DFT results

VWRh10 [Imm2]; SevenNet-0 (machine-learned potential); lowest optical phonon at the zone centre (negative if imaginary): 85.36 cm⁻¹
CaNi5Se6 [C2/m]; PET-OMat-S (machine-learned potential); lowest optical phonon at the zone centre (negative if imaginary): 43.35 cm⁻¹
Ta3Ga4 [Immm]; PET-OMat-S (machine-learned potential); lowest optical phonon at the zone centre (negative if imaginary): 24.46 cm⁻¹
Sc4CAs2 [I4/mmm]; DFT (PBEsol); lowest optical phonon at the zone centre (negative if imaginary): 113.6 cm⁻¹
Fe2Pt2Ni7 [C2/m]; PET-OMat-S (machine-learned potential); lowest optical phonon at the zone centre (negative if imaginary): 87.20 cm⁻¹
Ba2TiOS3 [Immm]; DFT (PBEsol); lowest optical phonon at the zone centre (negative if imaginary): -373.5 cm⁻¹
Sr2CdH6 [P-3m1]; DFT-LDA; lowest optical phonon at the zone centre (negative if imaginary): -211.1 cm⁻¹
TiNb3C2P2 [P3m1]; MACE-MPA-0 (machine-learned potential); lowest optical phonon at the zone centre (negative if imaginary): 108.9 cm⁻¹
double perovskite LiLa2NbO6; SevenNet-0 (machine-learned potential); lowest optical phonon at the zone centre (negative if imaginary): 60.21 cm⁻¹
MgZn4S4Te [Imm2]; PET-OMat-S (machine-learned potential); lowest optical phonon at the zone centre (negative if imaginary): 43.48 cm⁻¹
MnFeCo2Pd4 [Pmm2]; SevenNet-0 (machine-learned potential); lowest optical phonon at the zone centre (negative if imaginary): 72.05 cm⁻¹
MnGaAl3 [Imma]; PET-OMat-S (machine-learned potential); lowest optical phonon at the zone centre (negative if imaginary): -90.60 cm⁻¹
Cr3Sn [Pm-3n]; DFT (PBEsol); lowest optical phonon at the zone centre (negative if imaginary): 93.15 cm⁻¹
Sr4Sb2O [I4mm]; SevenNet-l3i5 (machine-learned potential); lowest optical phonon at the zone centre (negative if imaginary): 56.93 cm⁻¹
Sr3CaSe4 [Pm-3m], +1.12% shear, axes [110] and [001]; DFT (PBEsol); lowest optical phonon at the zone centre (negative if imaginary): 65.07 cm⁻¹; mean electronic relative permittivity: 5.529; long-wavelength refractive index (mean over directions): 2.351
FePd7 [Fm-3m]; DFT (PBEsol); lowest optical phonon at the zone centre (negative if imaginary): 72.44 cm⁻¹
InPS3 [Immm]; DFT-LDA (remark: doubtful: it relaxed to a cell whose proportions differ from the given one's by over 8%); lowest optical phonon at the zone centre (negative if imaginary): 20.88 cm⁻¹
Ca2SbTaO6 [R-3], at 6 GPa; DFT (PBEsol); lowest optical phonon at the zone centre (negative if imaginary): -59.99 cm⁻¹
K2O, sheet; optB88-vdW; lowest optical phonon at the zone centre (negative if imaginary): 133.3 cm⁻¹
C18H8N4O2 [P21/c]; MACE-MPA-0+D3(BJ) (machine-learned potential) (remark: doubtful: it relaxed to a cell whose proportions differ from the given one's by over 8%); lowest optical phonon at the zone centre (negative if imaginary): 26.60 cm⁻¹
V6TaMn [Cmmm]; PET-OMat-S (machine-learned potential); lowest optical phonon at the zone centre (negative if imaginary): 105.7 cm⁻¹
Au2CuSn [Fm-3m], at 2 GPa; PET-OMat-S (machine-learned potential); lowest optical phonon at the zone centre (negative if imaginary): 75.89 cm⁻¹
NaLaTi2O6 [R3]; SevenNet-0+D3(BJ) (machine-learned potential); lowest optical phonon at the zone centre (negative if imaginary): 23.15 cm⁻¹
CsGeO6Cl [P312]; DFT (PBEsol); lowest optical phonon at the zone centre (negative if imaginary): 56.07 cm⁻¹; mean electronic relative permittivity: 3.401; long-wavelength refractive index (mean over directions): 1.844